Calculated properties

crystal  functional  remark  result
HfIr3(110) grown on Pb2ZrTiO6(110) [perovskite (100)]  r2SCAN+rVV10  this method failed a lab check: work of separation  interface separation energy 2.53 J/m2
Ge/In0.0625Al0.9375As0.875P0.125 heterojunction (substrate: GaAs(110))  HSE06 with spin–orbit coupling  this method failed a lab check: barrier for electrons  barrier height for electrons going from the first layer to the second layer 0.00222 eV
Ba3P4(010)/MgO(100) heterostructure, lattice match 2  r2SCAN+rVV10 with HSE06 band edges  -  barrier height for holes going from the film to the substrate 2.96 eV; barrier height for electrons going from the substrate to the film -2.66 eV
YSe(100) grown on InP(110)  r2SCAN+rVV10  -  shortest distance across the interface 2.78 Å; interface dipole (ID) -1.98 eV
SrP(10-10)/BAs(110) heterostructure  r2SCAN+rVV10 with HSE06 band edges  -  barrier height for holes going from the film to the substrate -0.290 eV; barrier height for electrons going from the substrate to the film -0.908 eV
K/Ge(110) interface  DFT-r2SCAN  -  interfacial energy 0.168 J/m2
P-4m2 InGaAs2(100) [zincblende (110)] on I-42m Cu2HgSiTe4(001)  r2SCAN+rVV10  -  interface separation energy 0.500 J/m2; shortest distance across the interface 2.32 Å; interface dipole (ID) -0.00177 eV
Nb3Te4(10-10) grown on rhombohedral LaAlO3(10-14)  r2SCAN+rVV10  -  shortest distance across the interface 1.92 Å; interface dipole (ID) 0.478 eV
RuSi(110) grown on BAs(110)  r2SCAN+rVV10  -  interface separation energy 2.55 J/m2; shortest distance across the interface 2.00 Å; interface dipole (ID) 0.437 eV
CdS0.1875Se0.625Te0.1875/Mg0.875Cd0.125Se heterojunction (substrate: Hg0.5625Mg0.4375Se(110))  HSE06 with spin–orbit coupling  -  barrier height for electrons going from the first layer to the second layer 0.839 eV; barrier height for holes going from the first layer to the second layer 0.857 eV; calculated band gap E_g of the first layer 1.28 eV; calculated band gap E_g of the second layer 2.97 eV
In0.0625Al0.4375Ga0.5N/GaN heterojunction (substrate: GaN(0001))  HSE06 with spin–orbit coupling  this method failed a lab check: barrier for holes  barrier height for holes going from the first layer to the second layer -0.286 eV
Te2SO7(010) grown on BaAgP(10-10)  r2SCAN+rVV10  -  interface separation energy 0.742 J/m2; shortest distance across the interface 2.72 Å; interface dipole (ID) 0.940 eV